Calculated properties

When N2H4* → 2 NH2* on F-precovered Mo(321) (10.8 F/nm²) (cell cross-section 1.11 nm^2) is calculated with optB88-vdW//rev-vdW-DF2 (remark: not checked against measurements; the layer rearranges into a higher form than its reference, and a lower one may exist), the reaction energy relative to isolated adsorbed species, without coadsorbate interactions is -1.97 eV.
We ran RPBE//rev-vdW-DF2 on the SiH3Cl* → SiH2Cl* + H* step on Si-terminated CoSi2(111) at a CO precoverage of 3.6 nm⁻² (cell cross-section 1.12 nm^2) (remark: not checked against measurements) and found that its reaction energy relative to isolated adsorbed species, without coadsorbate interactions is -0.17 eV.
We ran PBE0-D3(BJ) on r2SCAN+rVV10 geometries on the reaction Zn-O + NH3 → Zn-NH2 + H-O of one molecule with one Zn-O bond in amorphous ZnSnO3 (mean over 3 typical bonds) (remark: the same calculation in r2SCAN+rVV10 missed its lab check on reaction energies; a learned potential made the glass; the search is unsure in glasses with a metal; at some sites it includes a lasting rearrangement of the glass; at some sites the energy may include a settling of the glass) and found that its overall reaction energy from the free gas molecule and guest-free glass to the product (negative if downhill) is 1.03 eV.
We ran r2SCAN+rVV10//rev-vdW-DF2 on the reaction Si3H8* → SiH3SiH2SiH2* + H* on Si-terminated tetragonal MoSi2(112) precovered with 3.6 (Cp) per nm² (cell cross-section 1.65 nm^2) (remark: not checked against measurements; the layer rearranges into a higher form than its reference, and a lower one may exist; the search may have missed a lower arrangement of the layer) and found that its reaction energy relative to isolated adsorbed species, without coadsorbate interactions is -0.12 eV.